{"compound": "wurtz-stannite Cu2MgSiS4", "system": "(010) face", "method": "r²SCAN+rVV10", "surface energy σ [J/m²]": 0.4}
{"compound": "AgHg2InSe4", "space_group": "I-42m", "system": "(001) surface", "method": "r²SCAN+rVV10", "surface energy σ [J/m²]": 0.2}